First-principles data

WCrO4 (Cmmm, #65), point defect Bi_W, 1 in 4 by mBEEF (remark: not the ground state) -> N(E) within ~0.4 eV of EF 0.090 states/eV per atom, spin polarization near the Fermi level 83.45 %, M_tot per cell 13 Bohr magnetons, largest local magnetic moment (spin contribution) 2.961 Bohr magnetons